{"formula": "MgLa4Zn3", "sg": "Pmmm", "case": "Ca substituting for La (next to 6 La, 2 Mg and 6 Zn), 1 in 16", "xc": "r²SCAN", "DOS within ~0.4 eV of EF [states/eV per atom]": 0.919}
{"formula": "NbW2S3Te3", "sg": "Cm", "case": "Se substituting for S (site 2 of 3), 1 in 9", "xc": "BEEF-vdW", "remark": "doubtful: it includes the strain energy of another functional's geometry", "substitutional energy [eV]": 0.50}
{"formula": "ilmenite-type magnesium metagermanate", "xc": "r²SCAN", "optical transition energy (median) [eV]": 11.78}
{"formula": "Ru3Sn7", "sg": "#229", "case": "Fe-for-Sn substitution (7-fold site), on 1 of 28 sublattice sites", "xc": "PBEsol", "substitutional energy [eV]": 1.89}